## amorphous oxide with a metal composition of In:Ga:Zn = 2:1:2, Zn atom (bonded to 3 O; to 4 O without the defect; 2.31 Å from the defect) at an O vacancy (charge 0; the missing O was bonded to 2 In and 1 Zn; nearest metals In at 1.9 Å, Zn at 2.3 Å, Zn at 2.6 Å, In at 2.7 Å and Zn at 3.2 Å)
HSE06 on r2SCAN geometries results
remark: such values missed their lab check; a learned potential made the glass; it may ionize in a larger cell
⁶⁷Zn quadrupole coupling C_Q (eQV_zz/h): 49.2 MHz

## a-InZnO (In:Zn = 1:3), Zn atom (with a share of the trapped electrons; neighbours O at 1.93, 2.00 and 2.20 Å; nearest metal In at 2.53 Å; 2.84 Å from the defect) at an O vacancy holding one H (charge -1; as H on metal; the missing O was bonded to 2 In and 2 Zn; nearest metals Zn at 2.1 Å, In at 2.2 Å, In at 2.3 Å, Zn at 2.8 Å and Zn at 3.0 Å)
r2SCAN results
remark: such values missed their lab check; a learned potential made the glass; it may ionize in a larger cell; metals trap two of the electrons, and in HSE06 such forms are almost never as stable as charge +1
⁶⁷Zn quadrupole coupling C_Q (eQV_zz/h): 23.8 MHz
quadrupolar asymmetry: 0.49

## a-GaZnO (Ga:Zn = 1:2), Zn atom (with a share of the trapped electrons; neighbours O at 2.02, 2.06 and 2.10 Å; nearest metal Ga at 2.44 Å; 3.83 Å from the defect) at interstitial H (charge -1; as a hydroxyl; nearest metals Ga at 2.3 Å, Ga at 2.5 Å, Ga at 2.5 Å, Zn at 3.0 Å and Zn at 3.5 Å)
r2SCAN results
remark: such values missed their lab check; a learned potential made the glass; metals trap two of the electrons, and in HSE06 such forms are almost never as stable as charge +1
⁶⁷Zn quadrupole coupling C_Q (eQV_zz/h): 29.3 MHz
quadrupolar asymmetry: 0.37

## amorphous In-Zn oxide (In:Zn = 1:2), Zn atom (bonded to 3 O at 1.85 to 1.91 Å), defect-free, quenched sample 7
HSE06 on r2SCAN geometries results
remark: such values missed their lab check; a learned potential made the glass
⁶⁷Zn quadrupole coupling C_Q (eQV_zz/h): 55.6 MHz

## a-InZnO (In:Zn = 1:1), Zn atom (bonded to 5 O; 3.95 Å from the defect) at interstitial H (charge -1; as a hydroxyl; nearest metals Zn at 2.5 Å, Zn at 2.7 Å, In at 2.8 Å, In at 2.8 Å and In at 3.0 Å)
LAK on r2SCAN geometries results
remark: such values missed their lab check; a learned potential made the glass; it may ionize in a larger cell; metals trap two of the electrons, and in HSE06 such forms are almost never as stable as charge +1
⁶⁷Zn quadrupole coupling C_Q (eQV_zz/h): -20.0 MHz

## a-GaZnO (Ga:Zn = 1:1), Zn atom (bonded to 4 O at 1.86 to 2.12 Å), defect-free, melt-quenched sample 4
HSE06 on r2SCAN geometries results
remark: such values missed their lab check; a learned potential made the glass
⁶⁷Zn quadrupole coupling C_Q (eQV_zz/h): -29.2 MHz

## amorphous In-Zn oxide (In:Zn = 1:5), Zn atom (bonded to 4 O; 3.73 Å from the defect) at an O vacancy holding two H (charge +2; as one H on metal and a hydroxyl; the missing O was bonded to 2 In and 2 Zn; nearest metals Zn at 1.9 Å, Zn at 1.9 Å, In at 2.6 Å, In at 2.9 Å and Zn at 3.3 Å)
r2SCAN results
remark: such values missed their lab check; a learned potential made the glass
⁶⁷Zn quadrupole coupling C_Q (eQV_zz/h): 37.2 MHz
quadrupolar asymmetry: 0.41

## am-InGaZnO4, Zn atom (bonded to 4 O; 2.34 Å from the defect) at an O vacancy with one H 2.3 Å away (charge -1; as H on metal; the missing O was bonded to 1 In and 2 Ga; the metals nearest to the vacant site are Ga at 1.5 Å, Zn at 1.6 Å, Zn at 2.3 Å, Ga at 2.5 Å and Ga at 3.0 Å)
LAK on r2SCAN geometries results
remark: such values missed their lab check; a learned potential made the glass; metals trap two of the electrons, and in HSE06 such forms are almost never as stable as charge +1; the sign means little, as η is near 1
⁶⁷Zn quadrupole coupling C_Q (eQV_zz/h): 30.5 MHz